Calculated properties

| Compound | Space group | System | experiment | Functional | Remark | Result |
|---|---|---|---|---|---|---|
| CuFeO3 | R-3, no. 148 | gap: HSE06, wavelength: 589, thickness: 200 | - | an independent-particle absorption spectrum (r²SCAN+U, shifted to HSE06's gap) | - | calculated height of the onset of absorption above the band gap 0.09 eV; refractive index at 589 nm 4.08; birefringence at 589 nm 0.307 |
| Sb2Te2S | R-3m | - | - | an independent-particle absorption spectrum (r²SCAN+D4, shifted to HSE06's gap) | - | calculated height of the onset of absorption above the band gap 0.37 eV; birefringence at 589 nm 0.001; refractive index at 589 nm 5.59 |
| Bi2Ge3O9 | P63/m, no. 176 | - | - | an independent-particle absorption spectrum (r²SCAN, shifted to HSE06's gap) | - | calculated height of the onset of absorption above the band gap 0.68 eV; birefringence at 589 nm 0.029; refractive index at 589 nm 1.91 |
| CuPt-type InGaP2 | - | gap: HSE06, wavelength: 589, thickness: 500 | - | an independent-particle absorption spectrum (r²SCAN, shifted to HSE06's gap) | - | calculated height of the onset of absorption above the band gap 0.21 eV; refractive index at 589 nm 3.30; birefringence at 589 nm 0.062 |
| spinel CdFe2O4 | - | gap: HSE06, wavelength: 589, thickness: 30 | refractive index 2.39 (at 589 nm) | an independent-particle absorption spectrum (r²SCAN+U, shifted to HSE06's gap) | - | calculated height of the onset of absorption above the band gap 0.08 eV; refractive index at 589 nm 2.28; birefringence at 589 nm 0.002 |
| Al2V4O9 | P-3c1 | - | - | an independent-particle absorption spectrum (r²SCAN, shifted to HSE06's gap) | - | calculated height of the onset of absorption above the band gap 0.05 eV; birefringence at 589 nm 2.094; refractive index at 589 nm 3.48 |
| SrCo2(PO4)2 | P-3, no. 147 | gap: own, wavelength: 589, thickness: 500 | - | r²SCAN+U | - | calculated height of the onset of absorption above the band gap 0.08 eV; calculated Kane energy of the transition across the least direct gap 0.03 eV; refractive index at 589 nm 1.68; birefringence at 589 nm 0.012 |
| In4Se3 | Pnnm, no. 58 | gap: HSE06, wavelength: 589, thickness: 500 | - | an independent-particle absorption spectrum (r²SCAN+rVV10, shifted to HSE06's gap) | - | calculated height of the onset of absorption above the band gap 0.03 eV; refractive index at 589 nm 4.17; birefringence at 589 nm 0.559 |
| double perovskite Ca2AlNbO6 | - | - | - | an independent-particle absorption spectrum (r²SCAN, shifted to HSE06's gap) | - | calculated height of the onset of absorption above the band gap 0.18 eV; birefringence at 589 nm 0.012; refractive index at 589 nm 2.08 |
| Zn3BeS4 | I-42m, no. 121 | - | - | an independent-particle absorption spectrum (r²SCAN, shifted to HSE06's gap) | - | calculated height of the onset of absorption above the band gap 0.04 eV |
| orthorhombic perovskite CaHfO3 | - | gap: HSE06, wavelength: 589, thickness: 500 | - | an independent-particle absorption spectrum (r²SCAN, shifted to HSE06's gap) | - | calculated height of the onset of absorption above the band gap 0.13 eV; refractive index at 589 nm 1.99; birefringence at 589 nm 0.016 |
| BaNd2S4 | Pnma, no. 62 | - | - | an independent-particle absorption spectrum (r²SCAN, shifted to HSE06's gap) | 4f levels left out | calculated height of the onset of absorption above the band gap 0.63 eV; birefringence at 589 nm 0.026; refractive index at 589 nm 2.54 |
| Pb2V3O9 | Cc | gap: own, wavelength: 589, thickness: 100 | - | r²SCAN+U | - | calculated height of the onset of absorption above the band gap 0.78 eV; calculated Kane energy of the transition across the least direct gap 0.00 eV; refractive index at 589 nm 2.56; birefringence at 589 nm 0.086 |
| β-Ga2O3 | C2/m | - | refractive index 1.95 (β, at 589 nm) | an independent-particle absorption spectrum (r²SCAN, shifted to HSE06's gap) | - | calculated height of the onset of absorption above the band gap 0.10 eV; birefringence at 589 nm 0.022; refractive index at 589 nm 1.89 |
| Mg2ZnTe3 | Cmc21 | - | - | an independent-particle absorption spectrum (r²SCAN, shifted to HSE06's gap) | - | calculated height of the onset of absorption above the band gap 0.03 eV; birefringence at 589 nm 0.029; refractive index at 589 nm 2.58 |
| Zn2GeSe4 | I-42m | - | - | an independent-particle absorption spectrum (r²SCAN, shifted to HSE06's gap) | - | calculated height of the onset of absorption above the band gap 0.07 eV |